First-principles data

Li8O2BrCl3 (space group Amm2, orthorhombic)
functional: PBEsol+D3
volume: 13.2 Å^3/atom

orthorhombic LaYO3 (space group Pnma)
functional: HSE
calculated largest eigenvalue gap in the neighborhood of the Fermi level: 6.329 eV
calculated E_gap (HOMO-LUMO): 6.329 eV

La3Fe2B2N3 (space group I4/mmm, tetragonal), (100) facet, film thickness 7.3 Å
functional: r²SCAN
⟨d_NN⟩: 1.965 Å
height difference between the highest and lowest nuclei in the film: 5.815 Å
closest atom–atom distance: 1.358 Å

Hf4ZrS4Se6 (space group Cm, monoclinic), sheet, 1 ML
functional: HSE06+D3(BJ)
IP: 6.35 eV